DFT results

When F substituting for O in NiPtO3 in R-3 (1 in 24) is calculated with r2SCAN0 (remark: not the ground state; doubtful), the calculated widest DOS gap near the Fermi level E_F is 3.619 eV, the calculated HOMO-LUMO gap is 3.619 eV and the cell spin magnetic moment is 15 μB.
We ran HSE06 on the (100) face of indium gallium phosphide In4GaP5 in #82 (13.7 Å slab) and found that its calculated minimum vertical band gap is 1.728 eV. Measurements on bulk Ga0.2In0.8P (alloy, F-43m) find a band gap of 1.54 eV (single crystal, 300 K, direct, absorption).
We ran PBEsol+D3(BJ) on a Ge-for-N substitution (Ge_N) (5-fold site) in CsLi2H6N3 in #63 (1 out of 12) and found that its cell spin magnetic moment is 1 μB and its maximum local spin moment is 0.038 μB.
We ran r²SCAN on the Hf4C3N(110) surface in #123 (9.2 Å slab) and found that its WF is 3.37 eV.
We ran PBEsol on the (10-10) face of potassium silver nickel bromide K2AgNiBr6 in #148 (6.3 Å slab) and found that its EA is 5.87 eV.
When a (110)-oriented slab of Pd8ZnIn2 intermetallic (≈12-Å-thick layer with the outermost In substituted by Tl, indices in the ordered crystal's lattice basis) is calculated with HISS, the calculated band gap E_g is 0.00 eV.
When the (101) face of Cr3Mn4 intermetallic in #139 (8.2 Å slab) is calculated with v2-sregTM, the density of states within about 0.2 eV of the Fermi energy is 1.264 states/eV per atom.
When a neutral Ag-site vacancy (V_Ag) in Au4Ag4Sn intermetallic in #139 (27-site supercell) is calculated with r2SCAN+SOC, the density of states within about 0.4 eV of the Fermi energy is 0.283 states/eV per atom.
We ran PBEsol on Y6RhZn5 intermetallic in #65 (remark: without LO-TO splitting) and found that its maximum zone-center phonon frequency (no LO-TO splitting) is 183 cm^-1.
We ran HISS on a (100)-oriented slab of dinickel silicide (thickness: approx. 8 Å) and found that its WF is 4.90 eV.
When ZrP2O6F2 in P-3m1 is calculated with HSEsol, the calculated minimum vertical band gap is 6.016 eV.
We ran WC on the (100) face of RhNi4Cu4 intermetallic in #139 (7.6 Å slab) and found that its magnetization M is 0.31 μB per atom.